| Compound | System | Functional | Remark | Net Ir growth per cycle (300 °C) [atoms/nm²] | Net Ir growth per cycle (400 °C) [atoms/nm²] |
|---|---|---|---|---|---|
| Ir deposition on an Ir(211) substrate by thermal ALD with sequential exposures to Ir(C5H7O2)(CO)₂ and CH₃OH | doses: 10 Pa for 2 s then 100 Pa for 10 s, with 5 s purges, acac: acetylacetonate | a mean-field microkinetic model on optB88-vdW//rev-vdW-DF2 (worse than guessing on published processes) | this model missed its lab check; every site acts as a step edge in the model; the precursor already loosens a ligand as it lands; the model has no sink for the precursor's carbon, so any that stays limits growth; unlimited, CVD-like growth from an endless supply of gas, with solid C favoured | 2.0 | 25 |